Simulation summary

Zr2MnAu in P4/mmm was studied in r²SCAN with spin–orbit coupling, where its orbital moments (spins along c, Zr) equals -0.021 μB, its orbital moments (spins along c, Mn) equals -0.002 μB, its orbital moments (spins along a, Mn) equals 0.003 μB and its orbital moments (spins along a, Au) equals 0.011 μB.